Computed values

* ThZnAsN (space group P4/nmm): r²SCAN density 8.47 g/cm³, energy above competing phases -157 meV/atom, cohesive energy 5.09 eV/atom
* Hf2Zr4Pb2SnC4 (space group P-6m2): GGA-PBEsol energy of formation -0.8 eV/atom
* tetragonal Nb₅Ge₃(111) slab: r²SCAN work function 4.2 eV
* trigonal Tl₆W₂TeO₁₈ (space group P321, No. 150): r2SCAN+rVV10 (remark: no self-trapped carrier was found) electron self-trapping energy 0.00 eV
* B2SeS (space group Cm): HSE theoretical least direct gap 3.61 eV, theoretical band gap with spin-orbit coupling 3.45 eV, density 3.07 g/cm³, energy above competing phases 9 meV/atom
* triclinic Cu₅Al₂₅TeS₃₉ (space group P1, No. 1): derived from HSE06, and from the study of doping limits (r2SCAN+rVV10, against HSE06's band edges) span between the two doping limits 0.82 eV
* beta-MoB (space group Cmcm), (150) surface: r²SCAN surface energy 3.0 J/m2
* hexagonal BaBe₃O₄ (space group P6̄2c, No. 190), neutral Be vacancy, at the Be-rich extreme: r²SCAN defect formation energy 8.3 eV
* hexagonal U₂Co₃Be(101̄3) slab (space group P6₃/mmc, No. 194), NSP calculation: GGA-PBEsol surface energy 2.6 J/m2
* cubic Zn₈P₁₂ON₂₄ (space group P4̄3m, No. 215): r²SCAN hole self-trapping energy 1.06 eV, depth of the self-trapped hole's level 2.25 eV
* tetragonal Ga₂GeTe(211) slab (space group I4̄2d, No. 122): r2SCAN+rVV10 surface energy 0.8 J/m2
* cubic LiScAg₂(111) slab (space group Fm3̄m, No. 225): r²SCAN surface energy 1.0 J/m2
* triclinic Cs₂MgS₃ (space group P1̄, No. 2): r2SCAN+rVV10 density 3.35 g/cm³, energy above competing phases 49 meV/atom, cohesive energy 3.40 eV/atom
* rhombohedral SnB₆ (space group R3̄m, No. 166): r²SCAN energy of formation 0.2 eV/atom
* orthorhombic Ta₃Co₃GaSiAs(010) slab (space group P2₁2₁2₁, No. 19), NSP calculation: r²SCAN work function 4.7 eV
* spinel HgAl₂S₄: r²SCAN shear modulus 35 GPa, Young's modulus 93 GPa
* SrPb2TeSe2 (space group P-3m1): r2SCAN+rVV10 shear modulus 28 GPa, Young's modulus 70 GPa
* Sr2BiI (space group C2/c): r2SCAN+rVV10 density 5.33 g/cm³, energy above competing phases -11 meV/atom, cohesive energy 3.46 eV/atom
* NaNO3 (space group Pnma): r2SCAN+rVV10 theoretical band gap 3.1 eV
* monoclinic WNiPt (space group C2/c, No. 15): r²SCAN energy of formation -0.2 eV/atom
* CsKYSc8Zr5N16 (space group P2/m): r²SCAN bulk modulus 173 GPa
* tetragonal CaCu₂O₄(211) slab (space group I4₁/a, No. 88): r2SCAN+U+rVV10 surface energy 1.6 J/m2
* tetragonal LaCuSb₂ (space group I4/mmm, No. 139): r²SCAN energy of the cheapest swap of two unlike atoms 3.36 eV
* rhombohedral KVO₂ (space group R3̄m, No. 166): r²SCAN bulk modulus 116 GPa
* monoclinic Ir₃Pd₁₃Sb₁₆(001) slab (space group P2/m, No. 10): RPBE adsorption energy of H by RPBE -0.17 eV, adsorption energy of S by RPBE -0.10 eV, adsorption energy of H less that of S by RPBE -0.07 eV
* tetragonal TiGeSb(001) slab (space group P4/nmm, No. 129): the study of adsorption in HSE06 (starting from r2SCAN's structures) adsorption energy of Cl by HSE06 -0.57 eV
* cubic platinum diarsenide (PtAs₂) (space group Pa3̄, No. 205): HSE theoretical band gap 0.7 eV; vs experiment: band gap = 0.5 eV (polycrystal, thermal gap, approximate, sintered sample, resistivity vs temperature)
* orthorhombic ZnBe₂Se₃ (space group Imm2, No. 44): derived from a search for surface states (r2SCAN+rVV10) (remark: may differ on a face or cut of like energy) share of the crystal's semilocal gap that the face keeps 93 %
* trigonal YCd₂AsSe₂ (space group P3̄m1, No. 164): r2SCAN+rVV10 volume 27 Å³/atom
* hexagonal YGaO₃ (space group P6₃cm, No. 185): HSE theoretical band gap 4.7 eV
* CeNiGe3 (space group I4mm): DFT-LDA net moment 0.1 μB/atom
* monoclinic CuZnGa₂Si₃BN₈ (space group Pc, No. 7), Fe-for-Ga substitution: the study of a defect (r2SCAN, against HSE06's band edges) defect's formation energy in mid-gap, under the growth that favours it 0.13 eV